Simulation summary

| Crystal | Symmetry | Functional | Bulk modulus [GPa] |
|---|---|---|---|
| Ra2CuO2Cl | R-3m | r2SCAN+rVV10 | 46 |
| Rb4RhGeCl12 | No. 123 | r2SCAN+rVV10 | 19 |